Calculated properties

1. InGa4PAs4 in Imm2: r2SCAN calculated smallest direct gap 0.838 eV
2. Na₃Li₂SbO₅ in Cm: PBEsol (remark: doubtful) hole mass (harmonic mean over directions) 3.929 m_e
3. ScNiP in Pnma, (001) slab, 14.0 Å film: HSE06 calculated band gap 0.0 eV
4. wolframite-type ScNbO₄ in P2/c, substitutional In impurity at the Sc site (In(Sc)), 1 in 4: optPBE-vdW (remark: doubtful: it includes the strain energy of another functional's geometry) substitution energy 5.4 eV
5. MoVSe₄ in Pm, 2D sheet, 1 layer: LDA (remark: doubtful: it includes the strain energy of another functional's geometry) energy of formation -0.6 eV/atom
6. Sr₂CuP₂O₈ in C2/m, (001) slab, 18.8 Å film: HSE06 (remark: not the ground state) calculated band gap 3.6 eV
7. Ti₈Ta in I4/mmm, (110) slab, 18.4 Å film: optPBE-vdW density of states within about 0.2 eV of the Fermi level 1.867 states/eV per atom
8. Au₅CuBi in P4/mmm: r2SCAN lattice constant a 3.969 Å, lattice constant c 8.697 Å